{"compound": "amorphous 1:3:6 indium-gallium-zinc oxide", "system": "H atom (of a hydroxyl; nearest O at 0.971 and 2.60 Å; its O has Ga at 1.93 Å (which has 4 O), Zn at 2.09 Å (4 O)) at interstitial H (charge +1; as a hydroxyl; nearest metals Ga at 2.5 Å, Zn at 2.6 Å, In at 3.0 Å, Zn at 3.0 Å and Zn at 3.1 Å)", "method": "LAK on r2SCAN geometries", "remark": "such values missed their lab check, which had only other elements; a learned potential made the glass", "C_Q (e²qQ/h) of ²H [MHz]": 0.288, "asymmetry parameter η of the electric field gradient tensor": 0.04}
{"compound": "interstitial molecular O2 in amorphous In-Ga-Zn-O with In:Ga:Zn of 2:1:2", "system": "at a site beside a void where it rests at charge 0 as a triplet O2 molecule, with O bonded to no metal, and O bonded to no metal, Fermi level at the conduction band minimum, against O2 gas", "method": "HSE", "remark": "a learned potential made the glass; not checked against measurements, and a related check on crystals missed; without dispersion; one site in one model", "defect formation energy, q = -1 [eV]": 0.92, "defect formation energy, q = -2 [eV]": -0.10}
{"compound": "interstitial O near the interfaces of the Hf0.5Zr0.5O2/SiO2/Si(001) structure", "system": "0.1 Å into the Si from interface 4, the lower (001) face of Si against SiO2, bonded to 2 Si at charge 0, bonded to 2 Si at charge -2", "method": "TASK", "remark": "one site in one model; one charge is only metastable; the defect moves or rebonds away from this site; not converged with the cell's size; the same calculation in HSE06 missed its lab check", "trap energy E_T − E_V for the 0/-1 transition, referenced to the Si valence band [eV]": 2.00}
{"compound": "amorphous In-Zn oxide (In:Zn = 1:5)", "system": "O atom (bonded to 4 Zn; 3.38 Å from the defect) at interstitial H (charge +1; as a hydroxyl; nearest metals Zn at 2.3 Å, Zn at 2.4 Å, In at 2.5 Å, In at 2.7 Å and Zn at 2.9 Å)", "method": "r²SCAN", "remark": "not checked against measurements; a learned potential made the glass; without the cell's charged background, about 0.2 eV higher per unit of positive charge; with the core hole its sign may differ", "O 1s BE shift (initial state only) vs. mean O BE of the defect-free film [eV]": 0.05, "ΔE_B(O 1s, initial state) with respect to the same site in the defect-free cell [eV]": 0.02}
{"compound": "AlOF in amorphous form", "system": "ligand transfer F* + AlH(CH3)2 → H* + AlF(CH3)2, which hands H to a top Al atom (originally bonded to 4 F and 2 O), 1.39 nm² cell", "method": "rev-vdW-DF2//r2SCAN+rVV10", "remark": "r2SCAN+rVV10 missed its lab check on barriers; a higher saddle may lie on the way; a lower path may exist; one site of one small amorphous model; the barrier may be largely the molecule's release from another site; the saddle may be that of another motion; the starting site has a lower form", "E(TS) − E(adsorbed state) [eV]": 1.50, "relative energy of the transition state, with the separated reactants as zero [eV]": -0.18, "transition-state energy relative to the adsorbed products [eV]": 1.26}
{"compound": "ZrO2", "space_group": "P42/nmc", "system": "Fe on Zr's site, with the pure elements as reservoirs", "method": "r2SCAN with HSE06 band edges", "remark": "not checked against measurements", "energy of defect formation with the Fermi level at the gap centre [eV]": 6.94, "stable charge state q at midgap E_F [e]": -1}
{"compound": "amorphous Hf2Si2O5N2 network", "system": "reaction Hf-O + HBr → Hf-Br + H-O of one molecule with one Hf-O bond, at one 2.02 Å bond picked for a low transition state, with the attacked Hf bonded to 3 O and 2 N, and the leaving O to 1 Si and 1 Hf at an angle of 104° to the bond", "method": "rev-vdW-DF2 on r2SCAN+rVV10 geometries", "remark": "not checked against measurements; a learned potential made the glass; the search is unsure in glasses with a metal", "energy of the molecular precursor state relative to the gas-phase molecule plus the empty glass [eV]": 0.54}
{"compound": "interstitial N near the interface of SiO2 on Si3N4", "system": "1.7 Å into the amorphous SiO2 from interface 1, bonded to 3 Si at charge +1, bonded to 2 Si at charge -3, Fermi level at the VBM of amorphous Si3N4, against N2 molecules", "method": "r²SCAN", "remark": "one site in one model; includes a wider rearrangement of the stack; its depth differs with its charge; not checked against measurements", "formation energy (q = -1) [eV]": 4.28}
{"compound": "bare β-Si3N4(0001)", "system": "N atom (in C2H6N; bonded to 2 C, and to Si of the surface) of reacted Ti(NMe2)4 (split into C6H18N3Ti (on N and Si) and C2H6N (on Si)), coverage 0.67 per nm²", "method": "PBEsol ΔSCF on r2SCAN+rVV10 geometries", "remark": "not checked against measurements; the surface is metastable, as it has a lower form; other products may be lower", "N 1s core-level shift with respect to N bound to 2 C and Ti in gaseous Ti(NMe2)4 [eV]": 0.99}
{"compound": "SnF4(001)", "system": "reaction Sn* + 4 F* + 2 HBr(g) → Sn vacancy + SnF2Br2(g) + 2 HF(g) at a top Sn atom (originally bonded to 6 F), 1.65 nm² cell", "method": "HSE06-D3(BJ)//r2SCAN+rVV10", "remark": "r2SCAN+rVV10 missed its lab check on which materials etch", "overall reaction energy per atom removed [eV]": 2.68}
{"compound": "amorphous HfO2 with 6.7 OH per nm²", "system": "band of the bend of OH bonded to two Hf (mixed with the antisymmetric Hf-O stretch of O bonded to two Hf; the 4th highest in wavenumber of 6 such; 5 modes per cell) at the reacting site before the step O-H* + O-HfCl3* → (O)2HfCl2* + HCl (earlier: HfCl4 binds at O-H and loses Cl as HCl), 1.2 nm² cell", "method": "rev-vdW-DF2", "remark": "not checked against measurements; one small patch, and a learned potential made the glass", "IR intensity per cell from the dynamic dipole normal to the surface [km/mol]": 120}
{"compound": "amorphous indium-gallium oxide (1:1 In:Ga)", "system": "O atom (bonded to 2 In and 1 Ga; 2.69 Å from the defect) (the higher in coupling of 2 such) at an O vacancy holding two H (charge 0; as two H on metals; the missing O was bonded to 3 In and 1 Ga; nearest metals In at 1.9 Å, In at 2.1 Å, Ga at 2.4 Å, In at 2.5 Å and In at 3.9 Å)", "method": "r²SCAN", "remark": "such values missed their lab check; a learned potential made the glass", "C_Q(¹⁷O) [MHz]": 4.45, "asymmetry parameter η of the electric field gradient tensor": 0.87}
{"compound": "a Ge dangling bond (backed by two Ge and one O) near the interface of HfO2 on Ge(001)", "system": "0.4 Å into the Ge from interface 2, the lower (001) face of Ge against HfO2, total charge 0, reaction: Ge-H + HF → Ge-F + H2", "method": "r²SCAN", "remark": "one path at one site in one model; an end point may not be fully relaxed; may include a change elsewhere in the stack; not checked against measurements", "E(separated products) − E(separated reactants) [eV]": -0.14}
{"compound": "reaction AlBr* + H* → Al* + HBr* on Al-terminated D023-ZrAl3(110)", "method": "harmonic transition-state theory on rev-vdW-DF2", "remark": "this method missed its lab check on barriers; the path's real top is probably higher; only an estimate, as no saddle converged", "log10 k_fwd (s⁻¹ per site, unit coverages) at 200 °C": -3.4, "log10 k_fwd (s⁻¹ per site, unit coverages) at 300 °C": -0.3, "log10 k_fwd (s⁻¹ per site, unit coverages) at 400 °C": 1.9, "common logarithm of the rate constant of the back reaction in s⁻¹ per site, at 300 °C and unit coverages": 12.1}
{"compound": "interstitial O atom close to the interface between SiO2 and 4H-SiC(1-100)", "system": "0.1 Å into the amorphous SiO2 from interface 2, bonded to 3 Si at charge +2, bonded to 2 Si at charge -2", "method": "HSE", "remark": "one site in one model; includes a wider rearrangement of the stack; the defect moves or rebonds away from this site; its depth differs with its charge; this method missed its lab check", "effective correlation energy U for defect charge q = +1 [eV]": 0.36}
{"compound": "bare Al(111)", "system": "surface Al atom (bonded to 8 Al, and to C of the adsorbate; 0.1 Å above the adsorbate-free surface's top heavy atom; one of 2 alike) beside reacted W(CO)6 (split into C6O5W (on Al) and O (on Al)), coverage 0.91 per nm²", "method": "PBEsol ΔSCF on r2SCAN+rVV10 geometries", "remark": "its lab check passed, but had no case like this; other products may be lower", "binding energy of the Al 2p3/2 photoemission line (zero at the Fermi level, calibrated using one measured line) [eV]": 72.51, "Al 2p3/2 chemical shift referenced to the substrate's own Al 2p3/2 line [eV]": -0.13}
{"compound": "isolated Co adatom on Ru(0001) covered with 0.25 ML of O", "method": "transition-state theory on r2SCAN+rVV10", "remark": "not checked against measurements; functionals disagree on its spin; the slab's magnetism may be an artefact; the added element's arrangement is assumed", "single-path hopping rate in the most favorable direction at 25 °C [s⁻¹]": 9.8e+09, "single-path hopping rate in the most favorable direction at 100 °C [s⁻¹]": 2.9e+10, "single-path hopping rate in the most favorable direction at 250 °C [s⁻¹]": 9.9e+10}
{"compound": "trigonal Pt2Al3", "space_group": "#164", "method": "PBEsol + non-self-consistent spin-orbit coupling on rescaled r2SCAN geometries", "remark": "not checked against measurements", "bulk Sharvin conductance per unit area in the [2-1-10] direction at 300 K [×10¹⁵ S/m²]": 0.478}
{"compound": "C2H2 adsorbed on Ir(100)", "method": "detailed balance with unit sticking on optB88-vdW//rev-vdW-DF2", "remark": "the same calculation in rev-vdW-DF2 missed its lab check on binding energies", "log10 of the rate constant for desorption in s⁻¹ at 200 °C": -20.1, "log10 of the rate constant for desorption in s⁻¹ at 300 °C": -13.6, "log10 of the rate constant for desorption in s⁻¹ at 400 °C": -9.0}
{"compound": "diamond cubic silicon", "system": "complex of C at an interstitial site and substitutional Au, net spin 0 μB at charge -1 and 1 μB at charge -2", "method": "r²SCAN", "remark": "the same atoms are lower as another defect; the spin is unsure; may be a broken-symmetry spin state; one charge would lose its carrier to a band", "mass-weighted displacement ΔQ between charge states -1 and -2 [amu^½ Å]": 1.14, "maximum displacement of any atom between the q = -1 and q = -2 geometries [angstrom]": 0.07}
{"compound": "amorphous indium-zinc oxide (1:1 In:Zn)", "system": "Zn atom (bonded to 4 O at 1.92 to 2.01 Å), defect-free, quenched sample 6", "method": "HSE06 on r2SCAN geometries", "remark": "such values missed their lab check; a learned potential made the glass", "⁶⁷Zn quadrupolar coupling constant C_Q [MHz]": 20.7}
{"compound": "V_O near the a-Al2O3/a-SiO2 interface", "system": "0.5 Å into the amorphous Al2O3 from interface 2, total charge +1, reaction: H in the O vacancy → the vacancy + H on a nearby anion", "method": "r²SCAN", "remark": "one path at one site in one model; not checked against measurements", "E_a,fwd [eV]": 2.36, "reverse activation energy [eV]": 1.20, "energy of the final state relative to the initial state [eV]": 1.16}
{"compound": "near-interfacial V_O defect containing 2 added F atoms, m-HfO2(001) on a-SiO2", "system": "0.6 Å into the amorphous SiO2 from interface 1", "method": "r²SCAN", "remark": "one site in one model; the same calculation in HSE06 missed its lab check", "trap level E_t(0/-2) above E_V of monoclinic HfO2 [eV]": 4.53}
{"compound": "α-cristobalite SiO2(101) surface with 4.9 single silanol groups/nm²", "system": "reaction Zn-O-H* + ZnEt2 → Zn-O-ZnEt* + C2H6 (next cycle's ligand exchange; following O-H* + ZnMe2 → O-ZnMe* + CH4 and then O-ZnMe* + H2O → O-Zn(OH)* + CH4; the grafted Zn is bonded to one O and one OH of the surface), 1.63 nm² cell", "method": "r2SCAN+rVV10", "remark": "the reference surface relaxed to a lower form", "highest occupied level of the slab relative to the vacuum level before the reaction [eV]": -7.56, "energy of the slab's lowest unoccupied state relative to the vacuum level before reaction [eV]": -1.81, "Δμ_z per cell at the TS relative to the surface before reaction (z along the outward normal) [e Å]": -0.22}
{"compound": "dangling bond on a Si atom back-bonded to three Si, near the interface between SiO2 and Si-strained Si0.75Ge0.25(001)", "system": "0.8 Å into the Si0.75Ge0.25 from interface 2, total charge +1, reaction: Si-H → H in one of that atom's back bonds", "method": "r2SCAN + harmonic transition-state theory", "remark": "one path at one site in one model; the products have a lower arrangement; only H's modes are counted; no tunnelling; the same calculation in HSE06 missed its lab check", "deuterium kinetic isotope effect (k_H/k_D) for the backward reaction at 125 °C": 1.4, "deuterium kinetic isotope effect (k_H/k_D) for the backward reaction at 400 °C": 1.4}
{"compound": "amorphous indium-zinc oxide (5:1 In:Zn)", "system": "O atom (bonded to 3 In; to 4 In without the defect; 1.44 Å from the defect) at an O vacancy (charge +2; the missing O was bonded to 4 In; nearest metals In at 2.2 Å, In at 2.2 Å, In at 2.4 Å, In at 2.4 Å and In at 3.0 Å)", "method": "r²SCAN", "remark": "not checked against measurements; a learned potential made the glass; without the cell's charged background, about 0.2 eV higher per unit of positive charge; with the core hole its sign may differ", "O 1s BE shift (initial state only) vs. mean O BE of the defect-free film [eV]": -0.06, "ΔE_B(O 1s, initial state) with respect to the same site in the defect-free cell [eV]": -0.08}
{"compound": "surface reaction Al(CH3)2Cl* → Al(CH3)2* + Cl* over Al-terminated Al3Ta(110) with a preadsorbed Cl density of 8.6 per nm²", "system": "1.4 nm² cell", "method": "harmonic transition-state theory on r2SCAN+rVV10//rev-vdW-DF2", "remark": "the same calculation in rev-vdW-DF2 missed its lab check on clean surfaces' barriers; the layer has a lower arrangement that the search missed; the surface itself rearranges; the layer rearranges into a higher form than its reference, and a lower one may exist; may include a further rebuilding of the surface; may be too fast, as any rise to the separated fragments isn't counted", "log10 of the probability of reaction per impinging gas molecule at 300 °C, provided the layer does not block it": -21.3}
{"compound": "hexagonal titanium silicon carbide", "space_group": "#194", "system": "Pt diffusion by exchange with a vacancy, on Si's site, paired with a vacancy of Si", "method": "r²SCAN", "remark": "not checked against measurements", "impurity–vacancy binding energy (positive if attractive) [eV]": 0.04}
{"compound": "InGaZnO4 (amorphous, surface OH: 6.9 nm⁻²)", "system": "band of the symmetric Sn-C stretch of CH3 bonded to Sn (one mode per cell) at the reacting site after the step O-SnMe3* + H2O → O-SnMe2(OH)* + CH4 (earlier: SnMe4 binds at O-H and loses Me as CH4), 1.2 nm² cell", "method": "rev-vdW-DF2", "remark": "one small patch, and a learned potential made the glass; the product may have lower forms", "mean bond length ⟨r⟩ of the stretching bonds [angstrom]": 2.144}
{"compound": "corundum (alumina)", "system": "complex of Zn incorporated on the Al sublattice and Cl incorporated on the O sublattice, charge +1, spin 1/2, about C1 symmetry, nucleus: Al with 5 O at 1.78 to 2.03 Å and 1 Cl at 2.25 Å, 2.03 Å from the atom with the most spin", "method": "r2SCAN on HSE06 geometries", "net spin within the atom's Voronoi cell [electrons]": -0.005}
{"compound": "beta-gallium oxide", "space_group": "#12", "system": "Br incorporated on the O sublattice, on the O site with 3 Ga neighbours at a mean 1.91 Å, net spin 1 μB at charge +2 and 0 μB at charge +1", "method": "HISS", "remark": "one charge is never the lowest (negative U); the carrier changes its orbital on the way; the host also self-traps holes; such barriers missed their lab check, and real ones can be far lower", "Marcus barrier for valence-band hole capture by the +1 charge state [eV]": 0.08}
{"compound": "threefold-coordinated As with a dangling bond, bonded to one As, one Ga and one In, near the interface of Al2O3 on the As-terminated In0.5Ga0.5As(001) surface", "system": "1.4 Å into the In0.5Ga0.5As from interface 2, the lower As-terminated (001) face of In0.5Ga0.5As against Al2O3, total charge 0, reaction: among the atoms of As-H + HCl, a step that breaks As-H, As-H and Ga-As and forms As-As and H-H", "method": "r²SCAN", "remark": "one path at one site in one model; not checked against measurements", "energy of the final state relative to the initial state [eV]": 0.99}